DFT results

Cd5ZnSe6 (cadmium zinc selenide) (R3) was studied in PBE, where its conduction-band effective mass equals 0.06 m_e. Within rVV10, Bi2 Ge1 S7 Sb2 (P3m1) is found to have a conduction-band effective mass of 0.22 m_e.